(CH₃)₂NNH₂* → CH₃N(CH₂)NH₂* + H* on acac-precovered Ru(0001) (2.5 acac/nm²), 1.59 nm² cell, acac: acetylacetonate / rev-vdW-DF2 (remark: this method missed its lab check on clean surfaces' barriers; any barrier to entering the layer is left out) / transition-state energy referenced to the vapor-phase reactant -0.62 eV
bare TiN(100), Sn atom (in C6H18N3Sn; bonded to 3 N) of the adsorbed product of the step Sn(NMe2)4 → Sn(NMe2)3* + NMe2*, coverage 0.86 per nm² / RPBE ΔSCF on r2SCAN+rVV10 geometries (remark: not checked against measurements; the product may have lower forms) / core-level Sn 3d5/2 binding-energy shift (relative to Sn bonded to 4 N in gaseous Sn(NMe2)4, after adding the adsorbate-free surface's work function) -2.04 eV
RuSi (Pm3̄m, #221), Al impurity, Δμ_i ≤ 0 and vacancy E_f ≥ 0 as the only bounds on the rich limits, no limits from other compounds / r2SCAN (remark: this method missed its lab check) / equilibrium E_a for Si-vacancy-assisted diffusion from the ground-state site, Ru-rich 2.81 eV / Q (V_Si mechanism, equilibrium, Si-rich, from the most stable site) 3.08 eV
β-Ga2O3 (C2/m), Ca on Ga's site next to interstitial Ga, charge 0, on the Ga site with 6 O at 1.94 to 2.07 Å, atom: Ga with 4 O at 1.94 to 2.04 Å and 1 Ga at 2.25 Å, part of the defect / PBEsol ΔSCF on r2SCAN geometries (remark: such values missed their lab check, which had only other elements) / Ga 2p BE shift referenced to the mean over Ga sites in the pristine host -0.55 eV
GaAl₃P₄ (P4̄3m, #215), Pt-for-Al substitution (Pt_Al), alloy with ordered site occupancies / G0W0@r2SCAN + r2SCAN relaxation energies (remark: spin-orbit coupling matters here, and is left out; less sure for a partly filled d or f shell; not converged with the cell's size; not checked against measurements) / (0/+) CTL above the VBM 0.77 eV
otherwise H-passivated diamond(001)-2×1, reaction NH2* → NH* + H* (decomposition of an adsorbed fragment; the group's H moves to a surface C atom that is bonded to its site) at the two atoms of one dimer (C-NH2 and bare C), 1.01 nm² simulation cell / ωB97M-V//r2SCAN+rVV10 (remark: r2SCAN+rVV10 missed its lab check on barriers) / E_a from the start of the path 1.67 eV / reverse activation barrier E_a(rev) 1.94 eV
gaseous CoCl2(PMe3), name: dichloro(trimethylphosphine)cobalt / G0W0@ωB97X-D3(BJ)//ωB97X-D3(BJ) (remark: not checked against measurements) / binding energy of occupied level 25, counted from the highest, with levels of like energy grouped 14.9 eV / binding energy of occupied level 26, counted from the highest, with levels of like energy grouped 15.1 eV / binding energy of occupied level 27, counted from the highest, with levels of like energy grouped 15.2 eV / binding energy of occupied level 28, counted from the highest, with levels of like energy grouped 15.9 eV / binding energy of occupied level 29, counted from the highest, with levels of like energy grouped 15.9 eV / binding energy of occupied level 30, counted from the highest, with levels of like energy grouped 16.3 eV
amorphous Ga-Zn oxide (Ga:Zn = 2:1), Ga atom (bonded to 4 O; to 5 O without the defect; 2.80 Å from the defect) at interstitial H (charge -1; as a hydroxyl; nearest metals Ga at 2.4 Å, Zn at 2.7 Å, Ga at 2.8 Å, Ga at 3.0 Å and Ga at 3.0 Å) / r2SCAN (remark: such values missed their lab check; a learned potential made the glass; metals trap two of the electrons) / ⁷¹Ga quadrupole coupling C_Q (eQV_zz/h) -18.0 MHz / quadrupolar asymmetry parameter η_Q 0.84
amorphous SiO₂ with 4.1 F/nm², ligand transfer F* + AlCl3 → Cl* + AlFCl2, which hands Cl to a top Si atom (originally bonded to 3 O and 1 F), in-plane supercell area: 1.45 nm2 / transition-state theory on rev-vdW-DF2//r2SCAN+rVV10 (remark: r2SCAN+rVV10 missed its lab check on barriers; a higher saddle may lie on the way; one patch of a glass that a learned potential made; the surface is metastable, as it has a lower form) / log10 of the rate of passing over the activation barrier in s⁻¹ per available site, gas reactant at 1 Torr, 150 °C -3.3 / log10 of the rate of passing over the activation barrier in s⁻¹ per available site, gas reactant at 1 Torr, 250 °C -2.5 / log10 of the rate of passing over the activation barrier in s⁻¹ per available site, gas reactant at 1 Torr, 350 °C -1.9 / log10 of the kinetic constant in s⁻¹ for the adsorbed molecule passing over the barrier at 150 °C 0.5 / log10 of the kinetic constant in s⁻¹ for the adsorbed molecule passing over the barrier at 250 °C 2.7 / log10 of the kinetic constant in s⁻¹ for the adsorbed molecule passing over the barrier at 350 °C 4.2
Ti2CN (I41/amd), Ta migration by the vacancy mechanism, an ordered alloy, on Ti's site, paired with a vacancy of Ti / RPBE on r2SCAN geometries (remark: the same calculation in r2SCAN missed its lab check; diffusion in real samples may be far faster) / activation energy of diffusion with equilibrium vacancies, referenced to bulk Ti 9.62 eV
amorphous Ga-Zn oxide (Ga:Zn = 1:2), Zn atom (bonded to 4 O at 1.95 to 2.11 Å), defect-free, quenched sample 5 / r2SCAN with semicore states (remark: such values missed their lab check; a learned potential made the glass) / C_Q(⁶⁷Zn) 21.0 MHz
clean Sc₂O₃(111), bixbyite (D5_3) structure, ligand transfer O* + CCl4 → O-CCl3* + Cl*, which hands Cl to a top Sc atom (originally bonded to 5 O), in-plane supercell area: 1.67 nm2 / r2SCAN+rVV10 (remark: not checked against measurements; the ligand ends on another atom) / energy of reaction, separated reactants to product -3.39 eV
W (Pm3̄n, #223), interstitial Mn (Mnᵢ) diffusion / PBEsol on r2SCAN geometries (remark: not checked against measurements) / solution energy at the highest saddle point, relative to bulk Mn 5.63 eV
amorphous In-Ga-Zn oxide (In:Ga:Zn = 2:1:3), O atom (bonded to 1 In and 3 Zn; 3.29 Å from the defect) at an O vacancy holding one H (charge +1; as H on metal; the missing O was bonded to 4 In; nearest metals In at 2.1 Å, In at 2.2 Å, In at 2.4 Å, In at 2.7 Å and Zn at 3.0 Å) / r2SCAN (remark: such values missed their lab check; a learned potential made the glass) / ¹⁷O quadrupolar coupling constant C_Q -3.85 MHz / quadrupolar asymmetry parameter η_Q 0.36
hydroxylated monoclinic ZrO₂(1̄11) surface (4.5 bridging OH/nm²), surface Zr atom (bonded to 6 O, and to O of the adsorbate; 1.2 Å below the adsorbate-free surface's top heavy atom) beside intact adsorbed SiMe3(OMe), adsorbate coverage of 0.75 per nm² / PBEsol ΔSCF on r2SCAN+rVV10 geometries (remark: its lab check passed, but had no case like this; its calibration, in a metal, may not carry over; a bond of the surface opens; less sure for a transition metal in a compound) / BE(Zr 3d5/2) relative to E_vac of the surface prior to adsorption (single-line experimental calibration) 186.11 eV
a shorted capacitor of tetragonal (P4mm) BaTiO3 (001) between Pt(001) electrodes, 17 cation planes thick, ending in BaO, fcc Pt strained to fit the film, abrupt single-domain model, with Ca in place of all the outermost cations at its top interface, polarized away from the top interface, reached by spontaneous reversal from the opposite polarity, planes counted from the interface that the polarization points away from / r2SCAN+rVV10 (remark: not checked against measurements) / local density of states at the Fermi energy in cation plane 13 1.4e-06 per eV per cation / local density of states at the Fermi energy in cation plane 14 0.00036 per eV per cation / local density of states at the Fermi energy in cation plane 15 0.00012 per eV per cation / local density of states at the Fermi energy in cation plane 16 0.0061 per eV per cation / local density of states at the Fermi energy in cation plane 17 0.017 per eV per cation
N dangling bond (backed by two Si) near the interface of Si₂N₂O on Si(001), 3.2 Å into the amorphous Si2N2O from interface 2, total charge 0, reaction: N• + H2 → N-H + H / RPBE + transition-state theory with a kT/h prefactor (remark: one path at one site in one model; only one step of a longer route, starting from an intermediate; not checked against measurements) / log10 k_r (s⁻¹, ZPE-corrected, T = 125 °C) 8.6 / log10 k_r (s⁻¹, ZPE-corrected, T = 400 °C) 10.6
tetragonal (P42/nmc) ZrO2 with Tb on 12.5% of the cation sites and compensating vacancies on 3.12% of the O sites, stress-free, one quasi-random Zr28Tb4O62 cell / r2SCAN+rVV10 (remark: not checked against measurements) / mean electronic dielectric constant 4.97
the reactant complex of the gas-phase protolysis Sc(Me-amd)Cp2 + N2H4 → Sc(NH2NH)Cp2 + HMe-amd, singlet; HMe-amd: N,N'-dimethylacetamidine, Me-amd: N,N'-dimethylacetamidinate / ωB97X-D3(BJ) / d(Sc–N) for the bond broken by the reaction 2.23 angstrom / MBO of the Sc–N bond that breaks in the reaction 1.02 / d(H–N) for the bond broken by the reaction 1.01 angstrom / MBO of the H–N bond that breaks in the reaction 0.98 / scandium–nitrogen distance for the bond that the reaction forms 2.42 angstrom / scandium-nitrogen bond order from Mayer analysis for the bond that the reaction forms 0.39
amorphous In-Ga oxide (In:Ga = 1:5), O atom (bonded to 1 In and 2 Ga; 2.90 Å from the defect) at an O vacancy holding one H (charge +1; as H on metal; the missing O was bonded to 1 In and 2 Ga; nearest metals Ga at 1.8 Å, In at 2.3 Å, Ga at 3.0 Å, Ga at 3.6 Å and Ga at 3.7 Å) / r2SCAN (remark: not checked against measurements; a learned potential made the glass; includes a lasting rearrangement of the glass; without the cell's charged background, about 0.2 eV higher per unit of positive charge; with the core hole its sign may differ) / O 1s binding energy shift in the initial-state approximation, relative to the O mean in the pristine film -0.14 eV / change in the atom's initial-state O 1s binding energy on introducing the defect 0.06 eV
gas-phase dissociative electron attachment e⁻ + triaz → CH3CHNNNCH(CH3)2⁻ + CH3, parent molecule: the neutral radical of the 1,3-diisopropyltriazenido ligand / CCSD(T)//ωB97X-D3(BJ) (remark: not checked against measurements) / E_th (thermochemical, 0 K) 1.03 eV
Co (Fm3̄m, #225), Sb at a substitutional site (Sb_Co) / RPBE (remark: this method missed its lab check) / relaxation volume 8.5 Å^3 / biaxial strain coefficient of the formation energy, (111) plane, tensile strain positive -146 meV/% / ∂E_form/∂ε for [100] uniaxial loading with free lateral relaxation, tensile strain positive -27 meV/%
reaction SiH3CH3* → SiH2CH3* + H* on Si-terminated MnP-type RhSi(011) (axes b < a < c) precovered with 4.4 CH2CHCH2 per nm², periodic surface cell of 1.58 square nanometres / RPBE//rev-vdW-DF2 (remark: the barrier may be too high, as the path starts above the reactants' lowest state; the saddle is mainly another motion than the bond's breaking; it binds differently on the clean surface) / E_TS(covered) − E_TS(clean), both relative to the gas phase 1.95 eV
a-InGaO (In:Ga = 1:1), O atom (bonded to 1 In and 2 Ga at 1.90 to 2.13 Å), pristine, quenched model 8 / LAK on r2SCAN geometries (remark: such values missed their lab check; a learned potential made the glass) / ¹⁷O quadrupolar coupling constant C_Q 4.00 MHz
reaction NiCl₂* → NiCl* + Cl* on Ni-terminated δ-Ni₂Si(100) (b < a < c) with 22.9 Ni per nm² preadsorbed, periodic surface cell of 1.05 square nanometres / RPBE//rev-vdW-DF2 (remark: a bond is so stretched that an adsorbate may be little more than its pieces; an adsorbed state may be short-lived; it may split as it lands; no saddle was found on the path) / maximum energy along the proposed reaction path, relative to the adsorbed reactant 0.00 eV
SiH2(NHtBu)2 adsorbed on Ge(100)-(2×1), with one OH and one H on each dimer, and every OH on the same side of the row, adsorbed without dissociation, 0.39/nm² / r2SCAN+rVV10 (remark: not checked against measurements; at best metastable, as a reacted form is lower in r2SCAN+rVV10) / E_ads (negative for stable adsorption) -0.98 eV
an N dangling bond (backed by two Si and one Ga) near the interface of Si3N4 on the polar faces of Al0.25Ga0.75N, 1.3 Å into the amorphous Si3N4 from interface 1, the metal face, (0001), of Al0.25Ga0.75N against Si3N4 / TASK (remark: one site in one model; shallow levels aren't counted; the carrier is trapped on other atoms nearby) / thermodynamically stable charge state for E_F at the Al₀.₂₅Ga₀.₇₅N valence band maximum 1 e / favored charge state under n-type-limit conditions, E_F = E_C of Al₀.₂₅Ga₀.₇₅N -1 e
polar Pca2_1 Hf₀.₅Zr₀.₅O₂(001) slab between the (110) faces of two molybdenum electrodes shorted together, 8 cation planes thick, ordered alloy, bcc Mo strained to fit the film, single domain, polarization counted from cubic fluorite, with Sn in place of all the outermost cations at its top interface, polarized away from the top interface / LDA on r2SCAN+rVV10 geometries (remark: not checked against measurements; an interface reacted) / change in electron barrier height at the top interface relative to the stoichiometric interface 0.82 eV
product complex of the vapor-phase ligand redistribution SiHF₃ + AlH₃ → SiH₂F₂ + AlH₂F, singlet spin state / ωB97X-D3(BJ) / d(Si–F) for the bond broken by the reaction 2.44 angstrom / MBO of the Si–F bond that breaks in the reaction 0.15 / d(Al–H) for the bond broken by the reaction 3.46 angstrom / MBO of the Al–H bond that breaks in the reaction 0.00 / silicon–hydrogen distance for the bond that the reaction forms 1.46 angstrom / silicon-hydrogen bond order from Mayer analysis for the bond that the reaction forms 0.96
ferroelectric Pca2_1 Hf₀.₅Zr₀.₅O₂(001) film sandwiched between O-terminated RuO₂(100) electrodes under short-circuit conditions, 6 cation planes thick, ordered alloy, rutile RuO2 strained to fit the film, abrupt single-domain model, polarization counted from cubic fluorite, polarity named as it started / r2SCAN+rVV10 (remark: not checked against measurements; rough, as the film has no bulk-like middle; the film distorted out of its phase) / out-of-plane zero-field polarization of the structure at the film center, relative to cubic fluorite 10.5 μC/cm² / mid-film strain along the film normal, referenced to bulk with identical in-plane lattice constants 1.3 %
a-In–Ga–Zn–O with cation ratio In:Ga:Zn = 2:3:1, O atom (bonded to 1 In, 1 Ga and 2 Zn at 1.84 to 2.19 Å), pristine, quenched model 7 / LAK on r2SCAN geometries (remark: such values missed their lab check; a learned potential made the glass) / ¹⁷O quadrupolar coupling constant C_Q -4.70 MHz
a-InGaO (In:Ga = 2:1), O atom (bonded to 4 In; 2.87 Å from the defect) at an O vacancy (charge 0; the missing O was bonded to 4 In; nearest metals In at 1.6 Å, In at 2.2 Å, In at 2.2 Å, In at 2.6 Å and In at 3.6 Å) / LAK on r2SCAN geometries (remark: such values missed their lab check; a learned potential made the glass) / ¹⁷O quadrupolar coupling constant C_Q 2.63 MHz